Simulation summary

- Na3Pb2Cl7 in Cm: r2SCAN+rVV10 total magnetic moment per atom 0.00 Bohr magnetons per atom
- Sr<sub>3</sub>Ru(CN)<sub>4</sub> in P-1: r2SCAN+rVV10 total magnetic moment per atom 0.00 Bohr magnetons per atom
- MoZnB in Cmcm: r2SCAN meta-GGA total magnetic moment per atom 0.00 Bohr magnetons per atom
- BaYbNi<sub>2</sub>P<sub>2</sub> in P-3m1: r2SCAN meta-GGA total magnetic moment per atom 0.00 Bohr magnetons per atom
- CaPdGeSi2 in I4mm: DFT (PBEsol) total magnetic moment per atom 0.00 Bohr magnetons per atom
- Ir<sub>2</sub>As in Fm-3m: r2SCAN meta-GGA total magnetic moment per atom 0.00 Bohr magnetons per atom
- CdSnTeO<sub>6</sub> in P312: r2SCAN meta-GGA total magnetic moment per atom 0.00 Bohr magnetons per atom
- YNiC in I41md: r2SCAN meta-GGA total magnetic moment per atom 0.00 Bohr magnetons per atom
- HgAsO3 in P-31m: HSE06+D3 total magnetic moment per atom 0.00 Bohr magnetons per atom
- CaPt<sub>2</sub> in P6<sub>3</sub>/mmc: r2SCAN meta-GGA total magnetic moment per atom 0.00 Bohr magnetons per atom
- K3BN2 in Pnnm: r2SCAN+rVV10 total magnetic moment per atom 0.00 Bohr magnetons per atom
- GaNbO4 in P2/c: r2SCAN+rVV10 total magnetic moment per atom 0.00 Bohr magnetons per atom
- Rb<sub>2</sub>CeBr<sub>6</sub> in Fm-3m: r2SCAN+rVV10 total magnetic moment per atom 0.00 Bohr magnetons per atom
- ordered PtGa<sub>1.5</sub>Al<sub>0.5</sub> in Pn-3m: r2SCAN+rVV10 total magnetic moment per atom 0.00 Bohr magnetons per atom
- LiInGa in Pnma: r2SCAN meta-GGA total magnetic moment per atom 0.00 Bohr magnetons per atom
- AlLiCs2Br6 in Fm-3m: r2SCAN+rVV10 total magnetic moment per atom 0.00 Bohr magnetons per atom
- Zr6CO2 in P-31m: r2SCAN meta-GGA total magnetic moment per atom 0.00 Bohr magnetons per atom
- La<sub>2</sub>NSeF in Cmme: r2SCAN meta-GGA total magnetic moment per atom 0.00 Bohr magnetons per atom
- NaZr<sub>2</sub>CO<sub>2</sub> in P-3m1: DFT (PBEsol) total magnetic moment per atom 0.00 Bohr magnetons per atom
- CaPb in Pm-3m: r2SCAN meta-GGA total magnetic moment per atom 0.00 Bohr magnetons per atom
- Cs<sub>3</sub>SbSe<sub>3</sub> in P2<sub>1</sub>3: DFT (PBEsol) total magnetic moment per atom 0.00 Bohr magnetons per atom
- antifluorite Rb<sub>2</sub>O: r2SCAN+rVV10 total magnetic moment per atom 0.00 Bohr magnetons per atom
- LiCuS in Cmme: HSE06 hybrid DFT total magnetic moment per atom 0.00 Bohr magnetons per atom
- KBa4Zn2Al3Bi in P3m1: r2SCAN meta-GGA total magnetic moment per atom 0.00 Bohr magnetons per atom